r2SCAN predicts that double perovskite NaLa<sub>2</sub>RuO<sub>6</sub> has a mean Bader charge (Na) of 0.86 e, a mean Bader charge (La) of 2.17 e, a mean Bader charge (Ru) of 2.09 e and a mean Bader charge (O) of -1.21 e. r2SCAN gives NO$_2$SnY in P6$_3$cm a mean Bader charge (Y) of 2.23 e, a mean Bader charge (Sn) of 2.26 e, a mean Bader charge (O) of -1.42 e and a mean Bader charge (N) of -1.65 e. r2SCAN+rVV10 gives monoclinic Hf<sub>3</sub>TeCl<sub>7</sub> in Cm, #8 a mean Bader charge (Hf) of 1.87 e, a mean Bader charge (Te) of -0.77 e and a mean Bader charge (Cl) of -0.69 e. r2SCAN+rVV10 predicts that tetragonal Cd<sub>2</sub>PAt in I-42d, #122 has a mean Bader charge (Cd) of 0.62 e, a mean Bader charge (P) of -0.80 e and a mean Bader charge (At) of -0.44 e. r2SCAN predicts that tetragonal SrPd<sub>2</sub>In<sub>2</sub> in P4/nmm, #129 has a mean Bader charge (Sr) of 1.44 e, a mean Bader charge (Pd) of -0.95 e and a mean Bader charge (In) of 0.23 e. r2SCAN gives Zr3Mn2Al6 in Pmmn a mean Bader charge (Zr) of 1.15 e, a mean Bader charge (Mn) of -0.61 e and a mean Bader charge (Al) of -0.37 e. r2SCAN gives rhombohedral La<sub>2</sub>Pd<sub>15</sub>Au<sub>2</sub> in R-3m, #166 a mean Bader charge (La) of 1.74 e, a mean Bader charge (Pd) of -0.21 e and a mean Bader charge (Au) of -0.20 e. r2SCAN gives tetragonal LaYCo<sub>4</sub>B<sub>4</sub> in P4/mmm, #123 a mean Bader charge (La) of 1.52 e, a mean Bader charge (Y) of 1.78 e, a mean Bader charge (Co) of -0.19 e and a mean Bader charge (B) of -0.63 e. r2SCAN+rVV10 predicts that orthorhombic Ce<sub>4</sub>C<sub>2</sub>Br<sub>5</sub> in Immm, #71 has a mean Bader charge (Ce) of 1.63 e, a mean Bader charge (C) of -1.37 e and a mean Bader charge (Br) of -0.75 e. r2SCAN gives tetragonal InZrTe in P4/nmm, #129 a mean Bader charge (In) of -0.44 e, a mean Bader charge (Zr) of 1.46 e and a mean Bader charge (Te) of -1.01 e. r2SCAN+rVV10 gives tetragonal Cu<sub>2</sub>ZnNiTe<sub>4</sub> in I-42m, #121 a mean Bader charge (Cu) of 0.20 e, a mean Bader charge (Zn) of 0.52 e, a mean Bader charge (Ni) of 0.17 e and a mean Bader charge (Te) of -0.27 e. r2SCAN gives LiY2AlO in P4/mmm a mean Bader charge (Li) of 0.86 e, a mean Bader charge (Y) of 1.53 e, a mean Bader charge (Al) of -2.32 e and a mean Bader charge (O) of -1.61 e. r2SCAN predicts that Mn$_2$Na$_3$Se$_6$U in C2/m has a mean Bader charge (Na) of 0.86 e, a mean Bader charge (Mn) of 1.21 e, a mean Bader charge (U) of 2.03 e and a mean Bader charge (Se) of -1.17 e. r2SCAN predicts that tetragonal Ni<sub>2</sub>FeGa in P4/mmm, #123 has a mean Bader charge (Ni) of -0.32 e, a mean Bader charge (Fe) of 0.39 e and a mean Bader charge (Ga) of 0.25 e. r2SCAN gives hexagonal Hf<sub>6</sub>Sn<sub>2</sub>As in P-62m, #189 a mean Bader charge (Hf) of 0.93 e, a mean Bader charge (Sn) of -1.75 e and a mean Bader charge (As) of -2.05 e. r2SCAN gives rhombohedral CaTa<sub>4</sub>Se<sub>8</sub> in R-3m, #166 a mean Bader charge (Ca) of 1.51 e, a mean Bader charge (Ta) of 1.65 e and a mean Bader charge (Se) of -1.01 e. r2SCAN+rVV10 predicts that monoclinic Cs<sub>2</sub>MgPu<sub>2</sub>Se<sub>6</sub> in C2/m, #12 has a mean Bader charge (Cs) of 0.80 e, a mean Bader charge (Mg) of 1.69 e, a mean Bader charge (Pu) of 1.84 e and a mean Bader charge (Se) of -1.16 e. r2SCAN+rVV10 predicts that CaY2Sb2 in P4/mbm has a mean Bader charge (Y) of 1.50 e and a mean Bader charge (Sb) of -1.97 e. r2SCAN+rVV10 predicts that tetragonal LiTlSe<sub>2</sub> in I-42d, #122 has a mean Bader charge (Li) of 0.88 e, a mean Bader charge (Tl) of 0.77 e and a mean Bader charge (Se) of -0.82 e. r2SCAN gives monoclinic Sr<sub>3</sub>Ni<sub>4</sub>Zn<sub>2</sub> in C2/m, #12 a mean Bader charge (Sr) of 1.24 e, a mean Bader charge (Ni) of -0.77 e and a mean Bader charge (Zn) of -0.33 e. r2SCAN gives rhombohedral Ba<sub>2</sub>RuPtGa<sub>6</sub> in R-3m, #166 a mean Bader charge (Ba) of 1.21 e, a mean Bader charge (Ru) of -0.95 e, a mean Bader charge (Pt) of -1.42 e and a mean Bader charge (Ga) of -0.01 e. r2SCAN gives Ti3Rh4Si in Pmma a mean Bader charge (Ti) of 1.45 e, a mean Bader charge (Rh) of -1.13 e and a mean Bader charge (Si) of 0.15 e. r2SCAN+rVV10 predicts that BiSe2 in C2/m has a mean Bader charge (Bi) of 1.12 e and a mean Bader charge (Se) of -0.56 e. r2SCAN+rVV10 gives hexagonal CsRb<sub>4</sub>NaBi<sub>2</sub> in P-6m2, #187 a mean Bader charge (Cs) of 0.58 e, a mean Bader charge (Rb) of 0.67 e, a mean Bader charge (Na) of 0.74 e and a mean Bader charge (Bi) of -2.00 e. r2SCAN+rVV10 predicts that LiSrScBr6 in P-31c has a mean Bader charge (Li) of 0.91 e, a mean Bader charge (Sr) of 1.61 e, a mean Bader charge (Sc) of 1.94 e and a mean Bader charge (Br) of -0.74 e. r2SCAN gives Zn7In6 in R-3m a mean Bader charge (Zn) of -0.07 e and a mean Bader charge (In) of 0.08 e. r2SCAN predicts that trigonal TaWC in P3m1, #156 has a mean Bader charge (Ta) of 1.30 e, a mean Bader charge (W) of 0.54 e and a mean Bader charge (C) of -1.83 e. r2SCAN+rVV10 gives tetragonal Ba<sub>7</sub>Bi<sub>2</sub>AsO<sub>2</sub> in I4/mmm, #139 a mean Bader charge (Ba) of 1.24 e, a mean Bader charge (Bi) of -1.86 e, a mean Bader charge (As) of -1.98 e and a mean Bader charge (O) of -1.49 e. r2SCAN predicts that Hf3Zr3MnBi2 in P-62m has a mean Bader charge (Hf) of 0.78 e, a mean Bader charge (Zr) of 0.94 e, a mean Bader charge (Mn) of -1.79 e and a mean Bader charge (Bi) of -1.67 e. r2SCAN+U gives orthorhombic AgNiF<sub>4</sub> in Cmmm, #65 a mean Bader charge (Ag) of 1.26 e, a mean Bader charge (Ni) of 1.53 e and a mean Bader charge (F) of -0.70 e. r2SCAN gives tetragonal ordered MnGa<sub>0.5</sub>Al<sub>0.5</sub> in P4/mmm, #123 a mean Bader charge (Mn) of -0.04 e, a mean Bader charge (Ga) of -0.72 e and a mean Bader charge (Al) of 0.79 e. r2SCAN+rVV10 predicts that monoclinic CaHfZnSb<sub>3</sub> in P2<sub>1</sub>/m, #11 has a mean Bader charge (Ca) of 1.41 e, a mean Bader charge (Hf) of 1.54 e, a mean Bader charge (Zn) of 0.16 e and a mean Bader charge (Sb) of -1.04 e.